Within PBE0-D3(BJ), the gas-phase reaction V(NtBu)I3 → V(NtBu)I2 + I is found to have a d_reactant(V-I), leaving ligand of 2.510 angstrom, a cumulative Wiberg-Mayer bond order of the leaving ligand to the remaining fragment of 0.99, a relaxed force constant of the cleaved bond, before cleavage of 170 N/m, a Bader charge of the leaving ligand in the reactant of -0.42 e and an electronic dissociation energy with fragments kept at their geometries in the reactant of 258 kJ/mol.
Within PBE0-D3(BJ), the gas-phase reaction VI4 → VI3 + I is found to have a d_reactant(V-I), leaving ligand of 2.486 angstrom, a cumulative Wiberg-Mayer bond order of the leaving ligand to the remaining fragment of 1.11, a relaxed force constant of the cleaved bond, before cleavage of 178 N/m, a Bader charge of the leaving ligand in the reactant of -0.36 e and an electronic dissociation energy with fragments kept at their geometries in the reactant of 223 kJ/mol.